cluster of 3 iron atoms on a (0001)-oriented 4H-SiC substrate passivated with one H per uppermost Si atom, putative ground state, reactive adsorption included by r2SCAN+rVV10 (remark: it reacts with the surface, and a lower structure may well be missing) => shortest intracluster Fe–Fe distance 2.26 Å, shortest adsorbate–H(surface) distance 1.70 Å, qB(cluster) 1.55 e, net Hirshfeld spin moment of the cluster 9.5 Bohr magnetons, adhesion energy from a single-point free-cluster reference at the supported geometry (positive if bound) 3.64 eV